Simulation summary

[r2SCAN] Ba-Au-Cu compound Ba₂AuCu [Amm2], (010)-oriented surface, slab thickness = 9.1 Å: work function = 2.67 eV